DFT results

YB6 (space group Pm-3m), (110) facet, 8.6 Å thick layer; DFT (PBEsol); work function 5.3 eV; vs lab value: YB6 (Pm-3m): work function = 2.22 eV (thermionic emission)
Ti4RuAg (space group P4/mmm), (110) surface, 6.4 Å film; mBEEF; work function 4.1 eV
RhZn2Ga (space group P63/mmc), (0001) facet, 7.9 Å thick layer; DFT-LDA; work function 4.5 eV
TaGeSb, film, in (100) orientation,, ~7 Å thick, indexed on the ordered crystal's axes; DFT-LDA; work function 4.7 eV
NbCu2 (space group I4/mmm), (100) facet, 4.1 Å thick layer; DFT (r2SCAN); work function 4.3 eV
CaInF6, film, in (001) orientation,, ~13 Å thick; SG4; work function 9.5 eV
Hf4CuGa (space group P4/mcc), (101) surface, 6.1 Å film; DFT (r2SCAN); work function 3.7 eV
NiAg2Al4 (space group I4mm), (100) facet, 7.1 Å thick layer; DFT (r2SCAN) (remark: doubtful: the cells may differ in a second way, such as a distortion that only some of them made, so their differences needn't come from the stated change); work function 4.3 eV
Ru4Ni (space group Immm), (110) surface, 8.6 Å film; r2SCAN+rVV10; work function 5.1 eV
MgScPt (space group P-62m), (10-10) facet, 6.1 Å thick layer; DFT (PBEsol); work function 3.6 eV
Pd3NiCu2 (space group P4/mmm), (110) facet, 4.1 Å thick layer; DFT (r2SCAN); work function 5.0 eV
Mg3Ru2PtSn3 (space group P-62m), (10-10) facet, 12.9 Å thick layer; DFT (r2SCAN); work function 4.1 eV
Bi3Te4, I substituting for Te (6-fold site) in a sheet, 6.25% I; MS1; work function 4.4 eV
MgTi5 (space group P-6m2), (11-20) facet, 7.3 Å thick layer; DFT (r2SCAN); work function 3.4 eV
Sc3Cu (space group Immm), (010) facet, 4.8 Å thick layer; vdW-DF2; work function 3.6 eV
La2PdO2 (space group I4/mmm), (100) facet, 5.9 Å thick layer; DFT (r2SCAN); work function 2.7 eV
MnFe2PtNi2 (space group P4mm), (110) facet, 5.6 Å thick layer; hybrid DFT (HSE06) (remark: not the ground state); work function 4.4 eV
AuCu2 (space group I4/mmm), (110) facet, 4.3 Å thick layer; DFT (r2SCAN); work function 5.0 eV
SrZn (space group Pnma), (001) facet, 12.4 Å thick layer; DFT (PBEsol); work function 2.8 eV
YPd2Sn, (110) film, about 7 Å thick, with Au for the outermost Pd; DFT (PBEsol); work function 3.9 eV
Y3GaSe2 (space group Immm), (010) facet, 14.4 Å thick layer; optPBE-vdW; work function 3.6 eV
Ti2WB2, film, in (100) orientation,, thickness: approx. 9 Å, indexing: ordered cell, substitution: Hf for outermost Ti; SG4; work function 3.6 eV
CePdAl3 (space group I4mm), (100) facet, 8.5 Å thick layer; DFT (r2SCAN); work function 4.1 eV
CoPd, film, in (10-10) orientation,, thickness ≈ 9 Å, indexed as {211} in the underlying cubic cell, Pt substituted for the outermost Pd; DFT (r2SCAN); work function 4.9 eV